DFT results

When EuSiAs in #62 is calculated with PBE+U, the lattice constant a is 8.063 angstrom, the unit-cell parameter b is 7.510 angstrom and the lattice parameter c is 10.51 angstrom.

When Mg2SSe in #115 (uniaxial strain ε = +0.5% along [110]) is calculated with DFT-PBEsol, the lattice constant a is 4.104 angstrom, the lattice parameter c is 5.770 angstrom, the D_calc is 2.728 g/cm³, the ⟨d_NN⟩ is 2.487 angstrom, the shortest S nearest-neighbour distance is 2.465 angstrom and the distance from S to its farthest first-shell neighbor is 2.465 angstrom.

When B2 ErZn in #221 is calculated with DFT-PBEsol, the lattice constant a is 3.506 angstrom, the D_calc is 8.962 g/cm³, the ⟨d_NN⟩ is 3.037 angstrom, the shortest Er nearest-neighbour distance is 3.037 angstrom and the distance from Er to its farthest first-shell neighbor is 3.037 angstrom. In experiments on it, a = 3.532 Å (CsCl type, 298 K).

We ran DFT-PBEsol on cubic Rb2S and found that its lattice constant a is 7.679 angstrom, its D_calc is 2.978 g/cm³, its ⟨d_NN⟩ is 3.325 angstrom, its shortest S nearest-neighbour distance is 3.325 angstrom and its distance from S to its farthest first-shell neighbor is 3.325 angstrom. As measured, Rb2S (Fm-3m) has a = 7.64 Å (CaF2 type (C1)) and a density of 2.912 g/cm³ (given as specific gravity).